{"compound": "Ag₇Au₃Sn", "space_group": "P3m1, #156", "method": "r2SCAN meta-GGA", "mean interband ε2 from 800 to 2500 nm": 53}